Calculated properties

[rev-vdW-DF2] acac adsorbed on Rh(111), acac: acetylacetonate: shortest bond from adsorbate C to surface Rh = 2.10 Å, shortest bond from adsorbate O to surface Rh = 2.04 Å, longest C-C bond length within the adsorbate = 1.51 Å, longest C-O bond length within the adsorbate = 1.39 Å